Simulation summary

Task: estimate the r2SCAN+rVV10 result for (001)-oriented polar orthorhombic ZrO2 (space group Pca2_1) between short-circuited nitrogen-terminated TiN(111) electrodes (8 cation planes thick, rocksalt TiN coherently strained to the film, sharp interfaces, no domain walls, polarization with respect to cubic fluorite, plane number increasing across the film in the polarization direction) (remark: not checked against measurements; an electrode reconstructed).
Answer: layer-resolved density of states at EF for cation layer 1 0.00019 per eV per cation, layer-resolved density of states at EF for cation layer 2 8.5e-06 per eV per cation, layer-resolved density of states at EF for cation layer 3 7.9e-07 per eV per cation, layer-resolved density of states at EF for cation layer 4 2.7e-07 per eV per cation, layer-resolved density of states at EF for cation layer 5 1.9e-06 per eV per cation and layer-resolved density of states at EF for cation layer 6 1.9e-05 per eV per cation